At the DFT-HSE06 level, a vacant O site with NH introduced, near the interface of amorphous Al2O3 on amorphous InGa3Zn2O8 (0.3 Å into the amorphous InGa3Zn2O8 from interface 1) (remark: one site in one model; not checked against measurements) shows a binding energy (positive if bound) relative to a free NH radical (charge 0 before and after) of 4.39 eV.
According to HISS, a vacant O site with NH introduced, near the interface of amorphous HfO2 on amorphous In2O3 (2.4 Å into the amorphous In2O3 from interface 1) (remark: one site in one model; a lower structure may be missing; not checked against measurements) has a binding energy (positive if bound) relative to a free NH radical (Fermi level at the CBM of amorphous In2O3) of 2.72 eV.
According to DFT-HSE06, an O vacancy with added NH near the interface of amorphous SiO2 on amorphous InGaZnO4 (model 2) (1.7 Å into the amorphous SiO2 from interface 1) (remark: one site in one model; not checked against measurements) has a binding energy (positive if bound) relative to a free NH radical (charge 0 before and after) of 6.85 eV and a binding energy (positive if bound) relative to a free NH radical (Fermi level at the CBM of amorphous InGaZnO4) of 6.85 eV.
According to DFT-r2SCAN, a vacant O site with NH introduced, near the interface of amorphous Al2O3 on amorphous In3GaZn2O8 (0.4 Å into the amorphous Al2O3 from interface 1) (remark: one site in one model; not checked against measurements) has a binding energy (positive if bound) relative to a free NH radical (charge 0 before and after) of 6.30 eV.
At the DFT-HSE06 level, an O vacancy with added NH near the interface of amorphous Al2O3 on amorphous InGaZnO4 (0.4 Å into the amorphous Al2O3 from interface 2) (remark: one site in one model; not checked against measurements) shows a binding energy (positive if bound) relative to a free NH radical (charge 0 before and after) of 5.20 eV.
At the DFT-r2SCAN level, a vacant O site with NH introduced, near the interface of amorphous Al2O3 on amorphous InGaZn4O7 (0.1 Å into the amorphous Al2O3 from interface 1) (remark: one site in one model; the passivant doesn't stay bonded at the defect; not checked against measurements) shows a binding energy (positive if bound) relative to a free NH radical (charge +1 before and after) of 4.31 eV and a binding energy (positive if bound) relative to a free NH radical (charge 0 before and after) of 5.45 eV.
According to DFT-r2SCAN, an O vacancy with added NH near the interface of amorphous HfO2 on amorphous InGaZn4O7 (0.2 Å into the amorphous HfO2 from interface 1) (remark: one site in one model; the defect moves or rebonds away from this site; a lower structure may be missing; not checked against measurements) has a binding energy (positive if bound) relative to a free NH radical (Fermi level at the CBM of amorphous InGaZn4O7) of 1.79 eV.
According to DFT-HSE06, a regular Si-Si bond with added NH near the interface of nitrided SiO2 on Si(001) (1.2 Å into the Si from interface 1) (remark: one site in one model; a lower structure may be missing; not checked against measurements) has a binding energy (positive if bound) relative to a free NH radical (charge 0 before and after) of 4.93 eV, a binding energy (positive if bound) relative to a free NH radical (Fermi level at the VBM of Si) of 4.93 eV, a binding energy (positive if bound) relative to a free NH radical (Fermi level at mid-gap of Si) of 4.93 eV and a binding energy (positive if bound) relative to a free NH radical (Fermi level at the CBM of Si) of 4.93 eV.
At the HISS level, a vacant O site with NH introduced, near the interface of amorphous HfO2 on amorphous In3GaZn2O8 (0.5 Å into the amorphous In3GaZn2O8 from interface 1) (remark: one site in one model; the passivant doesn't stay bonded at the defect; not checked against measurements) shows a binding energy (positive if bound) relative to a free NH radical (charge +1 before and after) of 4.01 eV.